First-principles data

1. Zn at the Σ9 (114)[1-10] symmetric tilt grain boundary in bcc Mo, substituting for Mo, 2.37 solute atoms per nm²: DFT-r2SCAN shortest Zn-Mo distance 2.57 Å, Bader charge of the Zn solute -0.47 e, expansion normal to the boundary, relative to the clean one -0.12 Å